First-principles data

According to r²SCAN+D3(BJ), antimony on the zinc site (next to 4 Te) in ordered Hg0.5Zn0.5S0.25Te0.75 (space group Cm) (substituted fraction x = 1/8) (remark: doubtful: it includes the strain energy of another functional's geometry) has a substitution energy of 2.76 eV.